Q: What does DFT-HSE06 give for a fluorine–scandium defect pair (FO–ScHf) in HfO2 (space group Pca21, no. 29) (charge +1, spin 1/2, on the O site with 3 Hf at a mean 2.10 Å, about C1 symmetry, nucleus: Hf with 7 O at 2.03 to 2.24 Å, 2.24 Å from the atom with the most spin) (remark: a lower, rearranged state exists; the electron may be partly the host's own; the isotropic part lacks core polarization)?
A: The isotropic hyperfine coupling constant of ¹⁷⁷Hf is -15.4 MHz and the axial part (A∥ − A_iso)/2 of the ¹⁷⁷Hf hyperfine tensor is -0.66 MHz.